With r2SCAN+SOC, we obtain for a (110) slab of TiRuRhZn in No. 99 (4.3-Å-thick slab) (remark: doubtful) a DOS near EF (about ±0.2 eV) of 1.175 states/eV per atom.
Calculations on Nb2MoWB2 in Pm with TM (remark: doubtful: it includes the strain energy of another functional's geometry) yield a NbMoB–NbWB mixing energy (Cmcm endmembers as reference) of -1.511 meV atom⁻¹.